r2SCAN+SOC gives Hf5CuPb3 (P63/mcm) a near-Fermi-level density of states (DOS, window half-width ≈ 0.4 eV) of 0.688 states/eV per atom.
GGA-PBEsol gives HfNbN$_2$ (Pbcm, no. 57) a volume per atom of 10.9 Å3/atom.
r²SCAN gives Mn$_2$Fe$_4$MgZnN$_2$ (I4/mmm, no. 139) a compression modulus of 163 GPa.
rMS-RPBEl predicts that a neutral P vacancy (site 2 of 2) in Pd2P (P31m) (27-atom cell) has a near-Fermi-level density of states (DOS, window half-width ≈ 0.4 eV) of 0.341 states/eV per atom.
HSE12 predicts that Al$_4$NPAs$_2$ (Pmm2, no. 25) has a near-Fermi-level density of states (DOS, window half-width ≈ 0.4 eV) of 0.005 states/eV per atom.
v2-sregTM gives a film with its surfaces parallel to the (110) planes of AgIn$_5$ (around 9 angstroms thick, outermost indium swapped out for cadmium) a calculated energy gap of 0.00 eV.
r²SCAN gives vanadium on the Ti site (site 2 of 2) in Ti$_4$GaC$_2$Se (P-6m2, no. 187) (1 of 16 replaced) a near-Fermi-level density of states (DOS, window half-width ≈ 0.4 eV) of 0.335 states/eV per atom.
GGA-PBEsol gives a neutral Nb-on-Li antisite (Nb$_{Li}$) in Li$_2$BaNb$_2$O$_7$ (I4/mmm, no. 139) (24-atom host supercell, chemical potentials taken from the elemental phases) a formation energy E$_f$ of 1.06 eV.